According to LAK on r2SCAN geometries, an In atom (neighbours O at 2.04, 2.16 and 2.16 Å; nearest metal Zn at 2.96 Å; 1.96 Å from the defect) with the most spin in its sphere at an O vacancy (charge +1; the missing O was bonded to 2 In and 1 Zn; nearest metals In at 2.0 Å, In at 2.5 Å, Zn at 2.7 Å, Ga at 3.3 Å and In at 3.6 Å) in low-density amorphous InGaZnO4 (4.75 g/cm³) (remark: not checked against measurements; a learned potential made the glass; the isotropic part lacks core polarization; this form is never the stable one in HSE06) has a Fermi contact term for ¹¹⁵In of 4762 MHz, a ¹¹⁵In HFCC (smallest-magnitude principal component) of 4661 MHz, a ¹¹⁵In hyperfine coupling tensor principal component (intermediate in magnitude) of 4667 MHz and a ¹¹⁵In hyperfine coupling tensor principal component (largest in magnitude) of 4959 MHz.